First-principles data

gas-phase dissociative electron attachment e⁻ + SMe → H2CS⁻ + H, parent molecule: methanethiyl radical / ωB97M-V//ωB97X-D3(BJ) (remark: not checked against measurements) / thermochemical reaction threshold ΔE(0 K) 1.71 eV
gas-phase dissociative electron attachment e⁻ + InBr3(NHMe2) → InBr3⁻ + HNMe2 / B2GP-PLYP-D3(BJ)//ωB97X-D3(BJ) (remark: not checked against measurements) / thermochemical reaction threshold ΔE(0 K) -0.93 eV